Calculated properties

CuRu2Nb in P4/mmm, no. 123 was studied in r2SCAN, where its lattice constant a equals 3.935 Å and its lattice constant c equals 3.615 Å.